DFT (r2SCAN) gives Al4PtNi3 in Pmmm an E_f of -0.74 eV per atom. DFT (PBEsol) gives NiAu2Zn in Fm-3m an E_f of -0.11 eV per atom. SevenNet-0 (machine-learned potential) predicts that dysprosium aluminate in R-3c has an E_f of -3.35 eV per atom. When DyAlO3 (perovskite, Pnma) is measured, the formation enthalpy is -1794.6 kJ/mol (298 K). DFT (PBEsol) predicts that MoHf2Si6 in C222 has an E_f of -0.58 eV per atom. DFT (PBEsol) predicts that HfMgF6 in C2/m (remark: doubtful: two programs disagree under PBEsol) has an E_f of -3.71 eV per atom. hybrid DFT (HSE06) gives PbCuAgGeS3Se in P1 an E_f of -0.40 eV per atom. DFT (r2SCAN) gives Ba4Po3Te in Pm-3m an E_f of -1.94 eV per atom. DFT (r2SCAN) predicts that K2SnSTe2 in P3m1 has an E_f of -0.70 eV per atom.